First-principles data

Calculations on Pd on the Ru site (site 1 of 2) in Ru2CoNiAl4 (P4/mmm) (1 of 8 replaced) with PBEsol yield an electronic density of states near the Fermi level (within about 0.4 eV) of 0.284 states/eV per atom. Calculations on Fe2Pt2Cu3Ni3 (Pm) with r2SCAN yield an electronic density of states near the Fermi level (within about 0.4 eV) of 0.834 states/eV per atom, a spin polarisation of the electronic states near the Fermi level of -52.76 % and a maximum local spin moment of 3.028 μ_B. Calculations on AgCu7 (P2/m) with LDA yield an electronic density of states near the Fermi level (within about 0.4 eV) of 0.280 states/eV per atom. With mBEEF, we obtain for Fe substituting for Mn (next to 6 Te and 1 Ti) in Mn2TiCrTe6 (R3) (1 in 8) an electronic density of states near the Fermi level (within about 0.4 eV) of 0.479 states/eV per atom, a spin polarisation of the electronic states near the Fermi level of 8.80 %, a M_tot per cell of 10.3 μ_B and a maximum local spin moment of 3.957 μ_B. With HSE06, we obtain for AgMnSnSe4 (Imma) an electronic density of states near the Fermi level (within about 0.4 eV) of 0.205 states/eV per atom, a spin polarisation of the electronic states near the Fermi level of 47.83 % and a maximum local spin moment of 3.943 μ_B. Calculations on Sb on the Sn site in Zr6PdSn2 (P31m) (1 of 6 replaced) with HSE06 yield an electronic density of states near the Fermi level (within about 0.4 eV) of 0.663 states/eV per atom. With PBEsol, we obtain for a neutral W vacancy in HfNb2WN4 (P-6m2) (32-atom cell) an electronic density of states near the Fermi level (within about 0.4 eV) of 0.302 states/eV per atom. With LDA, we obtain for ScAl2 (Cmmm) an electronic density of states near the Fermi level (within about 0.4 eV) of 0.409 states/eV per atom. With HISS, we obtain for Y on the La site in La2FeIn8 (P4/mmm) (1 of 8 replaced) (remark: not the ground state) an electronic density of states near the Fermi level (within about 0.4 eV) of 0.357 states/eV per atom, a spin polarisation of the electronic states near the Fermi level of -6.79 %, a M_tot per cell of 11.25 μ_B and a maximum local spin moment of 3.230 μ_B. With r2SCAN+rVV10, we obtain for Y4PdNi (C2/c) an electronic density of states near the Fermi level (within about 0.4 eV) of 1.094 states/eV per atom. Calculations on Zr2Co3Al (P63/mmc) with optB86b-vdW (remark: doubtful: the average over energy may be far from the value at the Fermi level itself, and can even change the other way) yield an electronic density of states near the Fermi level (within about 0.4 eV) of 0.966 states/eV per atom. Calculations on Hf on the Zr site in ZrTi3Au4 (P4mm) (1 of 4 replaced) with AM05 yield an electronic density of states near the Fermi level (within about 0.4 eV) of 0.612 states/eV per atom.